Calculated properties

Within GGA-PBEsol, Sn incorporated on the In sublattice in InAl₂P₂As (P3m1) (1 in 4) is found to have a lattice constant a of 4.010 Å, a lattice constant c of 9.870 Å, a mean distance from the doped site to its 4 nearest neighbours of 2.555 Å and a change in volume per atom of 0.255 %. Within GGA-PBEsol, NaCl-type LuBi is found to have a lattice constant a of 6.132 Å. In experiments on LuBi (Fm-3m), a = 6.156 Å (NaCl type). Within GGA-PBEsol, BaHg (R3̄m) is found to have a lattice constant a of 5.779 Å, a lattice constant c of 7.087 Å, a mean distance to the nearest neighbour of 3.539 Å and a mean distance from Ba to its 8 nearest neighbours of 3.540 Å. As incorporated on the C sublattice in CSi₅ (C2/m) (1 in 6) was studied in GGA-PBE, where its lattice constant a equals 6.279 Å, its lattice constant b equals 10.99 Å, its lattice constant c equals 6.263 Å, its mean distance from the doped site to its nearest neighbour equals 2.146 Å and its change in volume per atom equals 4.156 %. Within GGA-PBE, Cl incorporated on the C sublattice in Nb₂WCN₂ (P3m1) (1 in 4) is found to have a lattice constant a of 2.979 Å, a lattice constant c of 8.734 Å, a mean distance from the doped site to its 6 nearest neighbours of 2.343 Å and a change in volume per atom of 3.109 %. N incorporated on the B sublattice in LuNi₂B₂C (I4/mmm) (10% N) was studied in GGA-PBEsol, where its lattice constant a equals 3.430 Å, its lattice constant c equals 10.44 Å, its mean distance from the doped site to its nearest neighbour equals 1.333 Å and its change in volume per atom equals -0.298 %. Mg incorporated on the Ga sublattice in GaP (P3m1) (1 in 18) was studied in GGA-PBE, where its lattice constant a equals 3.893 Å, its lattice constant c equals 6.412 Å, its mean distance from the doped site to its 4 nearest neighbours equals 2.487 Å and its change in volume per atom equals 0.874 %. Within GGA-PBE, rocksalt NbN is found to have a lattice constant a of 4.420 Å, a density of 8.224 g/cm³, a mean distance to the nearest neighbour of 2.210 Å and a mean distance from Nb to its 6 nearest neighbours of 2.210 Å. When NbN (Fm-3m) is measured, a = 4.4 Å (fcc) and the density is 8.4 g/cm³ (fcc, 298 K).